4H-Ag (space group P63/mmc, #194), magnesium substitutional (Mg_Ag) (site 1 of 2), 1 in 48; PET-OMAD-S (machine-learned potential); substitution energy E_sub -0.66 eV
CoRh2W, (100) surface slab, about 8 Å thick ({0001} on the underlying hexagonal axes), with Cu for the outermost Co; HISS; calculated band gap Eg 0.00 eV
tetragonal RhV2W (space group P4/mmm, #123), (110) slab, 8.6 Å film; vdW-DF2; work function Φ 4.93 eV
NbOI3 (space group C2), Br substituting for I (site 3 of 3), 5.56% Br; HSE06; calculated largest Eg near the Fermi energy 1.559 eV; calculated gap between the highest occupied and lowest unoccupied levels 1.559 eV
monoclinic Ge2Pd3Pt (space group C2/c, #15), (001) slab, 3.8 Å film; BLYP; work function Φ 4.32 eV
monoclinic Rb8SSeTe2 (space group P2/m, #10); r²SCAN; V/N 46.6 Å^3/atom
monoclinic Pt5Ta (space group C2/m, #12), (010) slab, 7.8 Å film; HSE06; DOS within ~0.2 eV of EF 0.455 states/eV per atom
triclinic Ga2S3Se9Y6 (space group P1, #1); r²SCAN; enthalpy of mixing ΔH_mix from the Cmc21 end members Y3GaS6 and Y3GaSe6 2.968 meV atom⁻¹
Mg2MnI3Br3 (space group P1); r²SCAN+rVV10 (remark: doubtful); directional harmonic mean hole mass ⟨1/mh*⟩⁻¹ 1.012 m_0
Ti2W (space group P-3m1), Nb substituting for Ti, 1 in 36; PET-OMat-S (machine-learned potential); substitution energy E_sub 0.05 eV
chalcopyrite AlCuS2 (space group I-42d, #122), molybdenum substitutional on copper (Mo_Cu), 1 in 8; r²SCAN; a 5.337 Å; unit-cell edge length c 10.52 Å; ⟨dNN⟩ (dopant site, 4-fold coordination) 2.502 Å; atomic volume change ΔΩ/Ω0 1.990 %
LaCo2SiP (space group I4mm), B substituting for P, 1 in 5; HSE06 (remark: doubtful: it relaxed to a cell whose proportions differ from the given one's by over 8%); DOS within ~0.4 eV of EF 0.313 states/eV per atom; spin polarization near the Fermi level 1.30 %; total magnetic moment per cell 13.05 μ_B; largest atomic spin magnetic moment 1.677 μ_B
monoclinic Mo3S6Se2V (space group Pm, #6), neutral selenium vacancy (Vac_Se) (next to 1 Mo and 2 V), 24-atom cell; rVV10 (remark: doubtful: the average over energy may be far from the value at the Fermi level itself, and can even change the other way); DOS within ~0.4 eV of EF 0.255 states/eV per atom
hexagonal GaInLa (space group P-62m, #189); r²SCAN; V/N 25.8 Å^3/atom
tetragonal Rh6TaV (space group P4/mmm, #123), titanium substitutional on tantalum (Ti_Ta), 1 in 4; r²SCAN; DOS within ~0.4 eV of EF 0.612 states/eV per atom
orthorhombic Al5BaNiPt (space group Imm2, #44), (100) slab, 8.2 Å film; SevenNet-0 (machine-learned potential); E_surf 0.84 J m-2